First-principles data

Formula; Space group; System; Functional; Remark; Surface energy [J/m²]
Cs2AgAlCl6; Fm-3m; (100) surface; r2SCAN; -; 0.20
cubic Mn3Fe20B6; Fm-3m; (100)-oriented surface; r2SCAN; -; 2.61
ordered chalcopyrite zinc tin phosphide; -; (111)-oriented surface; r²SCAN+rVV10; may be polar; 1.11
Ag2In2Te3S; C2; (20-1) surface; r²SCAN+rVV10; -; 0.44
tetragonal CuCd2BS4; I-4; (100)-oriented surface; r2SCAN; -; 0.76
rhombohedral Sc2SbS; R-3m; (10-14)-oriented surface; r²SCAN+rVV10; -; 0.67
orthorhombic Hg2ZnSe3; Imm2; (010)-oriented surface; r²SCAN+rVV10; -; 0.32
SmIrSb; Pnma; (100) surface; r2SCAN; -; 1.16
Ti2AlN; P63/mmc; (10-10) surface; r2SCAN; -; 1.87
tetragonal Ti4MoRe5; P4/mmm; (103)-oriented surface; r2SCAN; -; 3.26
YFe4Al; F-43m; (110) surface; r2SCAN; -; 1.68
tetragonal CuInGeSe4; I-4; (100)-oriented surface; r2SCAN; -; 0.41